Calculated properties

According to HSE06-D3(BJ)//r2SCAN+rVV10, the reaction SiH2I2 → SiH2I* + I* (opening one of the surface's Si-Si bonds) on H-capped silicon (100)-(2×1) surface, one H on each atom of the dimers (1.18 nm² supercell) (remark: not checked against measurements) has a reaction energy (from the separated reactants to the adsorbed products) of -0.66 eV.
At the r2SCAN+rVV10 level, a short-circuited Mo(110)/Hf0.5Zr0.5O2(001)/Mo(110) capacitor with a polar Pca2_1 film (8 cation planes thick, ordered alloy, bcc Mo strained to fit the film, abrupt single-domain model, polarization counted from cubic fluorite, with 1/6 O removed for each outermost cation at its top interface, at the top electrode) (remark: this method missed its lab check; includes any change in the interface's bonding) shows a change in the electron barrier on polarization switching (pointing away from the electrode minus toward it) of 0.18 eV, a change in the electron barrier on polarization switching (pointing away from the electrode minus toward it, scaled to a thick film) of 0.18 eV and an effective screening length of 0.015 Å.
According to harmonic transition-state theory on optB88-vdW//rev-vdW-DF2, the elementary step cyclo[C(CHCH2)CHCHCHCH]* → cyclo[C(CHCH)CHCHCHCH]* + H* on the Ru(0001) surface (remark: the same calculation in rev-vdW-DF2 missed its lab check on barriers) has a log10 of the forward rate constant in s⁻¹ (200 °C) of 9.0, a log10 of the forward rate constant in s⁻¹ (300 °C) of 9.7, a log10 of the forward rate constant in s⁻¹ (400 °C) of 10.2 and a log10 of the backward rate constant in s⁻¹ (300 °C, per site at unit coverages) of 7.8.
At the rev-vdW-DF2 level, I in place of one Al atom 4.7 Å below the Al(111) surface shows a height of I above the clean surface's top atoms of -4.53 Å, a displacement of I from the lattice site of 0.17 Å, a distance from I to the nearest Al of 2.96 Å, a Bader charge of I of -1.05 e and a largest displacement of a host atom of 0.31 Å.
At the r2SCAN level, interstitial H in amorphous In-Ga-Zn oxide (In:Ga:Zn = 1:1:4) (156-atom sample no. 4, Fermi level at the conduction band minimum, against ½H2) (remark: a learned potential made the glass; not checked against measurements) shows a formation energy at the most stable site (charge +1) of -0.97 eV and a formation energy at the most stable site (charge -1, counting only the hydride at -1) of 0.35 eV.
At the transition-state theory on r2SCAN+rVV10 level, the reaction H* + H* → H2(g) (recombinative desorption) at two bonded surface atoms (Ga-H and N-H) on otherwise adsorbate-free GaN(10-10) surface (1.32 nm² surface cell) (remark: this method missed its lab check on barriers) shows a log10 of the rate constant of crossing the barrier in s⁻¹ (700 °C) of 1.2, a log10 of the rate constant of crossing the barrier in s⁻¹ (900 °C) of 3.3 and a log10 of the rate constant of crossing the barrier in s⁻¹ (1100 °C) of 4.8.
At the PBEsol on r2SCAN+rVV10 geometries level, a free-standing (010) film of 6 cation layers cut from monoclinic (P21/c) Hf0.5Zr0.5O2 (Hf and Zr in alternate planes, 2×1 cell, bare) (remark: not checked against measurements) shows a surface energy (mean of both faces) of 1.40 J/m2, an energy relative to the bulk monoclinic (P21/c) phase of 385.7 meV per cation and a magnitude of the difference between its faces' vacuum levels of 0.02 eV.
According to r2SCAN on HSE06 geometries, a vacant Al site next to Cl incorporated on the O sublattice in corundum (Al2O3) (charge +1, spin 1/2, about C1 symmetry, nucleus: Al with 5 O at 1.77 to 2.05 Å and 1 Cl at 2.57 Å, 4.8 Å from the atom with the most spin) (remark: the ground state is unsure) has a quadrupole coupling eQVzz/h of ²⁷Al of 5.90 MHz and a net spin on the atom (in its Voronoi cell) of 0.007 electrons.
According to HSE06, O_i defect in amorphous In-Ga oxide, cation ratio In:Ga = 2:1 (site forming a peroxide O–O dimer in charge state 0, first O bound to In (2.15 Å) and In (2.15 Å), second to Ga (1.93 Å) and In (2.30 Å)) (remark: a learned potential made the glass; not checked against measurements, and a related check on crystals missed; a single hole may be bound too weakly; one site in one model) has a transition level below conduction band (0/-1) of -0.04 eV, a transition level below conduction band (-1/-2) of 1.07 eV, a transition level above valence band (0/-1) of 2.58 eV and a transition level above valence band (-1/-2) of 1.47 eV.
According to optB86b-vdW on r2SCAN geometries, dissolved Ag in Nb2N (#162) (chemical potentials bounded by the elemental phases or spontaneous vacancy formation, competing compounds not considered) (remark: not checked against measurements) has an equilibrium activation energy of diffusion as an interstitial, from its most stable site (Nb-rich) of 4.53 eV and an equilibrium activation energy of diffusion as an interstitial, from its most stable site (N-rich) of 6.10 eV.
According to one-shot HSE06 on r2SCAN+rVV10 orbitals and geometries, an unsupported 5-cation-layer HfO2 (111) slab cleaved from the cubic Fm-3m phase (at -1.5% biaxial strain, bare, held to its symmetry) (remark: this method missed its lab check; keeps its phase only while its symmetry is held; the k-mesh can miss a band edge) has an ionisation energy (from the bulk band edge, mean of both faces) of 8.03 eV.
At the PBEsol level, randomly placed interstitial O atoms in Ta (#229) (12.0 defects per 100 lattice sites) shows a shortest distance from O to the nearest O of 2.37 Å, a shortest distance from O to the nearest Ta of 1.94 Å and a shortest distance from Ta to the nearest Ta of 2.58 Å.
According to r2SCAN with semicore states, an O atom (bonded to 3 In and 1 Ga at 1.84 to 2.28 Å) in non-crystalline In-Ga oxide of metal composition In:Ga = 3:1 (melt-quench model no. 3, without defects) (remark: such values missed their lab check; a learned potential made the glass) has a quadrupole coupling C_Q of ¹⁷O of -3.00 MHz.
At the r2SCAN level, a Zn atom (bonded to 4 O; to 5 O without the defect; 2.46 Å from the defect) at an O vacancy holding two H (charge +2; as one H on metal and a hydroxyl; the missing O was bonded to 1 In, 1 Ga and 1 Zn; nearest metals Ga at 1.8 Å, In at 2.4 Å, Zn at 2.5 Å, Zn at 3.0 Å and Ga at 3.6 Å) in InGaZnO4 with an amorphous structure (remark: such values missed their lab check; a learned potential made the glass) shows a quadrupole coupling C_Q of ⁶⁷Zn of 16.7 MHz and a field-gradient asymmetry η of 0.69.
At the r2SCAN+rVV10 level, non-polar orthorhombic (Pbcn) Hf0.5Zr0.5O2 with Ga on 6.25% of the cation sites and F on 3.12% of the anion sites (stress-free, one quasi-random Hf15Zr15Ga2O62F2 cell) (remark: not checked against measurements) shows a shortest edge of the pseudocubic cell of 4.939 Å, a middle edge of the pseudocubic cell of 5.181 Å and a longest edge of the pseudocubic cell of 5.663 Å.
At the ωB97M-V//ωB97X-D3(BJ) level, the gas-phase dissociation SiCl(OMe)2⁺ → SiCl(OMe)⁺ + OCH3 (remark: not checked against measurements) shows a dissociation energy at 0 K of 5.25 eV.
According to LAK on r2SCAN geometries, an O atom (bonded to 2 In and 1 Zn; to 2 In and 2 Zn without the defect; 3.30 Å from the defect) at an O vacancy holding one H (charge -1; as H on metal; the missing O was bonded to 4 In; nearest metals In at 1.9 Å, In at 2.4 Å, In at 2.7 Å, In at 2.9 Å and In at 3.5 Å) in amorphous indium gallium zinc oxide with an atomic ratio of In:Ga:Zn = 2:1:1 (remark: such values missed their lab check; a learned potential made the glass; it may ionize in a larger cell; metals trap two of the electrons, and in HSE06 such forms are almost never as stable as charge +1) has a quadrupole coupling C_Q of ¹⁷O of 4.10 MHz.
At the optB88-vdW//rev-vdW-DF2 level, the reaction CHC* → C2* + H* on Si-terminated ZrSi2(021) (axes c < a < b) (remark: not checked against measurements) shows a reaction energy (each species adsorbed separately) of -0.07 eV.
At the r2SCAN level, F on O's site next to interstitial H in wurtzite BeO (P63mc) (charge 0) (remark: such values missed their lab check) shows an initial-state O 1s binding-energy shift from the perfect crystal (mean over 4 atoms 2.6 Å from the defect's centre) of -0.16 eV, an initial-state O 1s binding-energy shift from the perfect crystal (one atom 2.7 Å from the defect's centre) of 0.24 eV, an initial-state O 1s binding-energy shift from the perfect crystal (mean over 2 atoms 3.0 Å from the defect's centre) of 0.02 eV, an initial-state O 1s binding-energy shift from the perfect crystal (one atom 3.2 Å from the defect's centre) of -0.14 eV and an initial-state O 1s binding-energy shift from the perfect crystal (one atom 3.5 Å from the defect's centre) of -0.01 eV.
At the transition-state theory on optB88-vdW//r2SCAN+rVV10 level, the reaction Hthd → C11H19O2* + H* (by C-H scission; Hthd = 2,2,6,6-tetramethyl-3,5-heptanedione (enol)) on Cu(111) (clean surface) (supercell area 1.48 nm², p_gas = 10 Pa) (remark: r2SCAN+rVV10 missed its lab check on sticking probabilities; with estimated vibrations) shows a log10 of the rate constant of the reaction from the adsorbed state in s⁻¹ (250 °C) of -0.3.
According to PBEsol on HSE06 geometries, As incorporated on the Al sublattice in wurtzite AlN (charge -3, spin 1/2, about C1 symmetry, nucleus: Al with 4 N at 1.87 to 1.95 Å and 1 As at 2.52 Å, 2.52 Å from the atom with the most spin) (remark: this charge is never the stable one) has a quadrupole coupling eQVzz/h of ²⁷Al of -4.21 MHz and a net spin on the atom (in its Voronoi cell) of 0.085 electrons.
At the DLPNO-CCSD(T)/CBS//B3LYP-D4 plus ωB97M-V/SMD solvation level, the aqueous cleavage of the B-N bond of B(OH)2-NHBH2 (a cluster model of boron nitride) by OH⁻ (associative attack at 1 molar etchant, with 3 more water molecules included explicitly) (remark: this method missed its lab check) shows a Gibbs energy of the reactant complex relative to the separated reactants (25 °C) of 3.8 kJ/mol, a Gibbs energy of the first transition state relative to the separated reactants (B-O forms and H transfer, 25 °C) of 50.6 kJ/mol, a Gibbs energy of the intermediate relative to the separated reactants (adduct, 25 °C) of -8.8 kJ/mol, a Gibbs energy of the second transition state relative to the separated reactants (B-N breaks and H transfer, 25 °C) of 78.7 kJ/mol and a Gibbs energy of the product complex relative to the separated reactants (25 °C) of -34.9 kJ/mol.
According to rev-vdW-DF2//r2SCAN+rVV10, the reaction OH* + aniline → NHPh* + H2O on β-Si3N4(0001) with 6.0 OH and 6.0 NH per nm² (1.50 nm² cell) (remark: not checked against measurements; the slab has a lower form) has a reaction energy (from the separated reactants to the adsorbed products) of 0.41 eV, a reaction energy (from the separated reactants to the separated products) of 0.87 eV, a reaction energy (from the separated reactants to the separated products, with the surface annealed) of 0.44 eV and a desorption energy of the gaseous product of 0.45 eV.
According to PBEsol, ScCu2 (#139) (remark: not checked against measurements) has a Fermi surface area summed over both spins of 22.8 Å⁻², a mean Fermi velocity of 5.93 ×10⁵ m/s and a density of states at the Fermi level of 0.395 states/(eV atom).
According to HSE06 (partly with r2SCAN force constants) + T-matrix and Boltzmann transport, Cl on a lattice site in diamond (C) (defects of charge +1, ignoring scattering from mobile carriers) (remark: the same calculation in r2SCAN missed its lab check on dopants that give free carriers; from a small supercell, whose images affect the defect strongly) has a lattice thermal conductivity at 300 K (1e17 defects/cm³) of 2580 W/(m K), a lattice thermal conductivity at 300 K (1e18 defects/cm³) of 2340 W/(m K), a lattice thermal conductivity at 300 K (1e19 defects/cm³) of 1440 W/(m K) and a lattice thermal conductivity at 300 K (1e20 defects/cm³) of 528 W/(m K).
At the binary-encounter-Bethe (BEB) theory on Hartree-Fock orbitals with an ωB97M-V threshold level, gaseous InMeBr2 (name: dibromo(methyl)indium) (remark: not checked against measurements) shows a peak total electron-impact ionization cross section of 14.4 Å² and an electron energy at the peak of the ionization cross section of 67 eV.
At the RPBE//rev-vdW-DF2 level, the elementary step AlClI* → AlCl* + I* on the Al-terminated (110) surface of γ-TiAl shows an activation barrier from the adsorbed reactant of 0.22 eV.
According to PBEsol, Ti substitution for Co at the Σ11 (113)[1-10] symmetric tilt GB in fluorite CoSi2 (1 solute atom per 0.94 nm²) (remark: not checked against measurements; the solute relaxes over 1 Å off that site) has a segregation energy from a substitutional site in bulk CoSi2 (negative if bound) (most stable site) of -1.32 eV.
At the r2SCAN level, polar orthorhombic (Pca21) ZrO2 with Lu on 6.25% of the cation sites and compensating vacancies on 1.56% of the O sites ((111) film at +2% biaxial strain, one quasi-random Zr30Lu2O63 cell, single domain, axis 1 the long one and 3 along the polarization as counted from fluorite) (remark: not checked against measurements) shows an elastic constant C11 of 259 GPa, an elastic constant C22 of 357 GPa, an elastic constant C33 of 363 GPa, an elastic constant C23 of 110 GPa, an elastic constant C13 of 69 GPa and an elastic constant C12 of 91 GPa.
At the ωB97M-V//PBE0-D3(BJ) level, the gas-phase reaction CH3CHNH → CH3CN + H2 (remark: not checked against measurements) shows a reaction enthalpy at 298 K of 41.6 kJ/mol.
According to r2SCAN-D4/SMD//B3LYP-D4, Si–Ge bond cleavage in Si(GeH3)(OH)2-GeH3 (a cluster model of SiGe) by aqueous F⁻ in the presence of NH4⁺ (explicit solvation by 3 extra waters, 1 molar etchant in preassociated form, associative channel) (remark: this method missed its lab check) has a Gibbs energy of the product complex relative to the separated reactants (25 °C) of -78.3 kJ/mol.
According to harmonic transition-state theory on rev-vdW-DF2, NbI2(a) → NbI(a) + I(a) on the Si-terminated (10-12) face of NbSi2 (remark: this method missed its lab check on barriers; the surface itself rearranges) has a log10 of the forward rate constant in s⁻¹ (200 °C) of 8.4, a log10 of the forward rate constant in s⁻¹ (300 °C) of 9.2 and a log10 of the forward rate constant in s⁻¹ (400 °C) of 9.7.